First-principles data

Compound & Symmetry & System & Theory & Remark & Result \\
\hline
Ga₃AlB₂N₆ & Cm & - & DFT (PBEsol) & - & mh* (harmonic average over directions) 0.665 m0 \\
Ba₃ZrTi₂O₉ & Amm2 & - & DFT-LDA & doubtful & mh* (harmonic average over directions) 1.388 m0 \\
CdCO₃ & Pnma & in the SrCO₃ lattice & rSCAN & doubtful & mh* (harmonic average over directions) 3.461 m0 \\
KLaHfTiO₆ & F4̄3m & at 4 GPa & r2SCAN meta-GGA & doubtful & mh* (harmonic average over directions) 1.293 m0 \\
hexagonal BaTiO₃ & - & +2% [0001] uniaxial strain, lateral dimensions fixed & DFT (PBE) & - & mh* (harmonic average over directions) 3.590 m0; tension-positive uniaxial stress 5.487 GPa \\
Cd₂SnGeO₆ & R3 & - & PBE+D3 & - & mh* (harmonic average over directions) 2.038 m0 \\
KBiTi2O6 & Fm-3m & at 4 GPa & r2SCAN meta-GGA & doubtful & mh* (harmonic average over directions) 1.394 m0 \\
InGaAlP₃ & Imm2 & under biaxial strain of +3% in the (001) plane, other dimensions fixed & PBE+D3(BJ) & - & mh* (harmonic average over directions) 0.201 m0 \\
Hf₃Ge₃N₈ & R3 & - & DFT (PBEsol) & - & mh* (harmonic average over directions) 1.292 m0 \\
InGaAl2S5O & P1 & - & DFT (PBEsol) & doubtful & mh* (harmonic average over directions) 1.038 m0 \\
Pb4HgSeTe4 & R3m & - & rev-vdW-DF2 & - & mh* (harmonic average over directions) 0.853 m0 \\
TiWO5 & I4mm & - & PW91 & doubtful & mh* (harmonic average over directions) 1.446 m0 \\